Calculated properties

C4K3Pd2Rb in Pm
functional: r2SCAN+rVV10
shear modulus: 16 GPa
Young's modulus E: 42 GPa

MgPdSr in Pnma
functional: DFT (PBE)
shear modulus: 20 GPa
Young's modulus E: 52 GPa

AuInLu2 in Fm-3m
functional: DFT (r2SCAN)
shear modulus: 34 GPa
Young's modulus E: 90 GPa

Al5CrH6O12 in P21/m
functional: r2SCAN+U
shear modulus: 117 GPa
Young's modulus E: 279 GPa

H5Mo5Ru in P3m1
functional: DFT (r2SCAN)
shear modulus: 134 GPa
Young's modulus E: 347 GPa

O8SbSn2Tl in Immm
functional: r2SCAN+rVV10
shear modulus: 62 GPa
Young's modulus E: 168 GPa

Al3NbTi4 in I4/mmm, no spin
functional: DFT (r2SCAN)
shear modulus: 55 GPa
Young's modulus E: 145 GPa

CrN2Ti in Pmm2
functional: DFT (PBE)
shear modulus: 231 GPa
Young's modulus E: 554 GPa

LuAlF6 in Fm-3m
functional: DFT (r2SCAN)
shear modulus: 49 GPa
Young's modulus E: 126 GPa

ZrCoB4 in Cmmm, no spin
functional: DFT (r2SCAN)
shear modulus: 185 GPa
Young's modulus E: 450 GPa

rock-salt sodium hydride
functional: DFT (PBE)
shear modulus: 19 GPa
Young's modulus E: 46 GPa

AgAu4Cs2Rb3 in R-3m
functional: r2SCAN+rVV10
shear modulus: 9 GPa
Young's modulus E: 22 GPa

NNbTa in P31m
functional: DFT (r2SCAN)
shear modulus: 148.9 GPa
Young's modulus E: 381 GPa

CoOsU2 in P213
functional: DFT (r2SCAN)
shear modulus: 52 GPa
Young's modulus E: 145 GPa

ClKO4Si2 in R-3m
functional: r2SCAN+rVV10
shear modulus: 13 GPa
Young's modulus E: 35 GPa

CaCu2GdGe2 in P-3m1
functional: DFT (r2SCAN)
shear modulus: 41 GPa
Young's modulus E: 103 GPa

Co3Ta in R-3m
functional: DFT (r2SCAN)
shear modulus: 74 GPa
Young's modulus E: 203 GPa

AgBaSb2Zn in P4/nmm
functional: DFT (r2SCAN)
shear modulus: 8 GPa
Young's modulus E: 24 GPa

CsNaBe2F6 in I4/mmm
functional: DFT (r2SCAN)
shear modulus: 14.6 GPa
Young's modulus E: 37.6 GPa

osarsite (AsOsS)
functional: DFT (r2SCAN)
shear modulus: 128.7 GPa
Young's modulus E: 313 GPa

AlNaO6Pt2 in C2/m
functional: r2SCAN+rVV10
shear modulus: 44 GPa
Young's modulus E: 110 GPa

GdGeTa3 in Pmmn
functional: DFT (r2SCAN)
shear modulus: 51 GPa
Young's modulus E: 134 GPa

Ni3SiW2 in R-3m
functional: DFT (PBE)
shear modulus: 144.4 GPa
Young's modulus E: 368 GPa

InNb6Sn in F4132
functional: DFT (PBE)
shear modulus: 11 GPa
Young's modulus E: 31 GPa